Simulation summary

Crystal	Theory	Breaking C–C bond length in the transition state [angstrom]	Imaginary frequency of the transition state (magnitude, rigid slab) [cm^-1]	q_ads(TS), net Bader charge [e]	E_ZPE(TS) − E_ZPE(IS) [eV]
CHC(O)CCHCO* dissociation into CHCC(CH)O* and CO* on Ir(100)	rev-vdW-DF2	1.81	373	-0.82	-0.05